First-principles data

Within GGA-PBEsol, the Ruddlesden-Popper phase Sr₃Ti₂O₇ with 4 Ba substituted for Sr in a cell of 2 formula units (lowest arrangement found, stress-free, space group Fmm2, the ideal Ruddlesden-Popper cell's axes a ≤ b, single domain at 0 K and fixed strain) (remark: the same calculation in r2SCAN+rVV10 missed its lab check; functionals disagree over twofold along one direction; functionals disagree on whether it's polar; the cell is polar, so this may be a frozen ferroelectric's response) is found to have a lowest principal static permittivity of 28.5, a middle principal static permittivity of 120 and a highest principal static permittivity of 220. A Ni substitutional on Y in yttrium aluminum nitride YAl₃N₄ [Cm] (ordered alloy) was studied in r²SCAN with HSE06 band edges (remark: this method missed its lab check on levels), where its zero phonon line (hole capture at charge -1) equals 2.25 eV, its relaxation energy (hole capture at charge -1) equals 0.51 eV, its mean phonon energy (hole capture at charge -1) equals 73 meV, its lower bound on the Huang Rhys factor (hole capture at charge -1) equals 7.0, its classical barrier to nonradiative capture (hole capture at charge -1) equals 1.48 eV and its emission width at 300 K (hole capture at charge -1) equals 0.48 eV. The etch step (*N)2(*NH)GaCl → the surface without it + GaCl(g) (GaCl leaving; once the site has reacted with 1 HCl) on clean GaN(101̄0) (0.99 nm² slab model) was studied in r²SCAN+rVV10 (remark: it's only for a move to another site; the saddle covers only part of the step; the saddle may be that of another motion), where its zero-point correction to the activation barrier equals -0.08 eV. A free-standing (010) nanofilm (thickness 1.17 nm) of nickel monosilicide [Pnma] (7 layers of atoms, upper face decorated with ordered oxygen adatoms (3.5 nm⁻²), J ∥ [100], T = 300 K) was studied in RPBE on rescaled r²SCAN geometries (remark: not checked against measurements), where its ballistic conductance per width (Fermi level shifted by -0.2 eV) equals 5.80 G₀/nm, its ballistic conductance per width (Fermi level shifted by -0.1 eV) equals 6.69 G₀/nm, its ballistic conductance per width (Fermi level shifted by +0.1 eV) equals 7.47 G₀/nm and its ballistic conductance per width (Fermi level shifted by +0.2 eV) equals 7.72 G₀/nm.